Calculated properties

Calculations on potassium sodium beryllium antimonide (KNa2Be3Sb3) in P-62m with HSEsol yield a calculated band-gap energy of 0.9 eV. With HSE06, we obtain for NaLu2HF6 in C2 a formation energy per atom of -3.5 eV/atom. Calculations on CoSbSe in P2/m with r²SCAN yield a formation energy per atom of -0.2 eV/atom. With r2SCAN+rVV10, we obtain for Sn2SeCl2 in P-3m1 a mean atomic volume of 28 Å³ per atom. Calculations on Ni3BiSbS2 in R-3m with r²SCAN yield a formation energy per atom of -0.3 eV/atom. Calculations on LiBeN in P63mc with r2SCAN+rVV10 yield a calculated smallest direct gap of 3.16 eV. With r²SCAN, we obtain for Co3Se4O10Cl2 in C2/m a calculated band-gap energy of 1.5 eV. With PBE, we obtain for LiAu (lithium auride) in F-43m a mean atomic volume of 26 Å³ per atom.